a-InGaZnO4 obtained at a quenching rate of 3 K ps⁻¹, In atom (with a share of the trapped electrons; neighbours O at 2.10, 2.21, 2.22 and 2.24 Å; nearest metal In at 2.80 Å; 4.08 Å from the defect) at interstitial H (charge -1; as a hydroxyl; nearest metals Ga at 2.4 Å, Ga at 2.5 Å, Zn at 2.5 Å, Ga at 2.6 Å and In at 2.7 Å) by DFT (r2SCAN) (remark: a learned potential made the glass; metals trap two of the electrons, and in HSE06 such forms are almost never as stable as charge +1; includes a lasting rearrangement of the glass) -> additional s electron count in the atom's sphere compared with its defect-free value 0.14
Nb in place of one Ni atom 1.7 Å below the Ni/Si-terminated NiSi(111) surface, axes b < a < c by rev-vdW-DF2 (remark: this method missed its lab check on pure metals; metastable, as a structure with a displaced host atom lies lower) -> ΔE for host + Nb(s) → host with Nb replacing one Ni + Ni(s, ferromagnetic) 1.37 eV, segregation energy ΔE_seg referenced to a like site 4.0 Å beneath the surface (negative values favour this site) -0.28 eV
free-standing (011) slab of polar orthorhombic (Pca21) Hf0.5Zr0.5O2 with 8 cation layers, P ∥ c, alternating Hf/Zr planes, 1 × (OH⁻ on the P+ face, H⁺ on the P− face) adsorbed per 37 Å² by PBEsol on r2SCAN+rVV10 geometries (remark: not checked against measurements; rough, as the bare film leaves this phase) -> E(products) − E(reactants) per pair of charges put on the faces when the bare slab takes up H2O -0.872 eV
free-standing (101) slab of polar orthorhombic (Pca21) ZrO2 with 8 cation layers, P ∥ c, 1 H2O(ads) per face, 37 Å² cell by r2SCAN+rVV10 (remark: not checked against measurements; it may have no barrier to the lower form; only metastable) -> ⟨d_bond⟩ in cation layer 7 from the P+ face 2.131 Å, ⟨d_bond⟩ in cation layer 8 from the P+ face 2.088 Å
(101) face of alpha-cristobalite SiO2 carrying 4.9 hydroxyls per square nanometre as single silanols, intact adsorbed Hf(MeCp)2Me(OMe), surface coverage 0.61 nm⁻² by r2SCAN on r2SCAN+rVV10 geometries -> change in vacuum level on adsorption (after minus before) -0.46 eV
[Cu(C3H6NO3)(H2O)2] (solvent: water), distorted seesaw, singlet, ligand bound by 1 alcohol OH and 1 amine N, protonated at coordinated alcohol O; ligand, in any protonation state: L-serinate by B3LYP-D4/C-PCM with no outer waters (remark: a structure keeps a stray imaginary mode) -> O-H bond distance (most positive H) 0.971 Å, zero-point vibrational energy 397.7 kJ/mol, number of atoms coordinated to Cu 4
2×1-reconstructed (100) face of silicon with one hydrogen atom chemisorbed on every dimer atom, band of the scissor of CH2 bonded to C and N (mixed with the antisymmetric deformation of CH3 bonded to C; antisymmetric deformation of CH3 bonded to N; 2 modes per cell) at the reacting site after the step Si-H* + Hf(NEtMe)4 → Si-Hf(NEtMe)3* + HNEtMe, cell area 1.2 nm² by r2SCAN+rVV10 (remark: the product may have lower forms) -> share of the assigned vibration in the band 46 %
HF2⁻ attack in water that opens the SiF2O(SiH2O) ring (a cluster mimicking strained SiO2) at the Si–O bond of SiF2-O, plus 3 explicit H2O, etchant conc. 1 M, proceeding associatively by r2SCAN-D4/SMD//B3LYP-D4 (remark: this method missed its lab check; the change with temperature is unreliable) -> per-bond log10 TST rate (rate in s⁻¹) for 1 M etchant at T = 80 °C 7.3